Computed values

[r²SCAN] Lu1 N2 V1 (space group R-3m): bulk modulus = 216 GPa
[r2SCAN+rVV10] YPd3Bi3 (space group P63mc): formation energy = -0.50 eV per atom
[r2SCAN+U] Li2VO2F (space group Cmcm): formation energy = -2.65 eV per atom
[r2SCAN+U] Bi2 Mn3 O9 (space group I23): shear modulus = 65 GPa, Young's modulus = 165 GPa
[r²SCAN] Cr1 Fe1 La1 Mn1 N4 (space group Cc): volume = 13.0 Å³ per atom
[r2SCAN+rVV10] AgTaSb2Te6 (space group P-3m1): formation energy = -0.13 eV per atom
[r2SCAN+rVV10] SnMo3SiN5 (space group P-1): density = 6.80 g/cm³, energy above competing phases = 70 meV/atom, cohesive energy = 5.73 eV/atom, states at Fermi level = 0.18 per eV per atom
[r2SCAN+rVV10] Cl13 P1 Re2 (space group P2_1/m): net magnetic moment = 0.00 μB per atom
[r²SCAN] Ta6GeBi (space group F4132): volume = 18.1 Å³ per atom
[r2SCAN+rVV10] Bi1 In5 Se1 (space group C2/m): density = 7.09 g/cm³, energy above competing phases = 50 meV/atom, cohesive energy = 2.79 eV/atom, states at Fermi level = 0.32 per eV per atom
[r2SCAN+DMFT at 600 K with a fixed double counting] Fe1 Nb2 (space group P-3m1), double counting: fixed, bands: r2scan, kelvin: 600: magnetic ions' share of the states at the poorer edge of the gap by DMFT, taken as 0 if there is no gap or a wide band sets it = 0.00 %
[r²SCAN] Al2 O5 Si1 (space group C2/m): density = 3.63 g/cm³, energy above competing phases = 159 meV/atom, cohesive energy = 6.30 eV/atom [expt.: Al2 O5 Si1 (andalusite, Pnnm): density 3.2 g/cm³ (293 K)]